{"compound": "AuFeF6", "space_group": "R-3", "method": "PBEsol+SOC", "maximum site-projected spin moment [Bohr magnetons]": 3.732, "maximum absolute local orbital moment [Bohr magnetons]": 0.349}
{"compound": "Mn3BeTe4", "space_group": "P3m1", "system": "cell parameters taken from BeCd3Te4", "method": "DFT (PBEsol)", "maximum site-projected spin moment [Bohr magnetons]": 4.506}
{"compound": "FeNaO3", "space_group": "R-3", "method": "r2SCAN meta-GGA", "maximum site-projected spin moment [Bohr magnetons]": 2.406}
{"compound": "Fe2As2O7", "space_group": "C2/m", "method": "HSE06 hybrid DFT", "remark": "doubtful: it relaxed to a cell whose proportions differ from the given one's by over 8%", "maximum site-projected spin moment [Bohr magnetons]": 3.631}
{"compound": "KGdTe2", "space_group": "R-3m", "method": "r2SCAN meta-GGA", "maximum site-projected spin moment [Bohr magnetons]": 7.059}
{"compound": "MoK2OF5", "space_group": "I4mm", "method": "BEEF-vdW", "maximum site-projected spin moment [Bohr magnetons]": 0.880}
{"compound": "CdI2-type vanadium diiodide", "method": "DD-RSH-CAM", "maximum site-projected spin moment [Bohr magnetons]": 2.853}
{"compound": "monoclinic manganese metavanadate", "method": "r2SCAN meta-GGA", "maximum site-projected spin moment [Bohr magnetons]": 4.138}
{"compound": "CuSrBr4", "space_group": "I4/mcm", "method": "r2SCAN meta-GGA", "maximum site-projected spin moment [Bohr magnetons]": 0.492}
{"compound": "CdMnSr2O2Se2", "space_group": "Cm", "system": "cell parameters taken from Sr2MnZnO2Se2", "method": "WC", "maximum site-projected spin moment [Bohr magnetons]": 4.130}
{"compound": "MgV2F6", "space_group": "C2/m", "method": "PBEsol+SOC", "remark": "not the ground state", "maximum site-projected spin moment [Bohr magnetons]": 2.664, "maximum absolute local orbital moment [Bohr magnetons]": 0.038}
{"compound": "HfMnO3", "space_group": "R-3", "system": "cell parameters taken from MnPtO3", "method": "DFT (PBEsol)", "maximum site-projected spin moment [Bohr magnetons]": 4.085}
{"compound": "CoK2F2Br2", "space_group": "C2/m", "system": "(001)-plane biaxial strain: +2%", "method": "r2SCAN meta-GGA", "maximum site-projected spin moment [Bohr magnetons]": 2.562, "average in-plane stress (tensile positive) [GPa]": 0.920}
{"compound": "GdBr2I", "space_group": "Cmcm", "method": "r2SCAN meta-GGA", "maximum site-projected spin moment [Bohr magnetons]": 7.006}
{"compound": "Ruddlesden-Popper Fe2Sr3O6", "system": "shear strain of +3% between the [001] and [110] directions", "method": "HISS", "remark": "not the ground state", "maximum site-projected spin moment [Bohr magnetons]": 4.069}
{"compound": "AlCoMn2", "space_group": "F-43m", "system": "shear strain of +1.5% between the [110] and [001] directions", "method": "optB86b-vdW", "remark": "doubtful: the run may have ended in a false, metastable or unconverged electronic or spin state", "maximum site-projected spin moment [Bohr magnetons]": 2.851}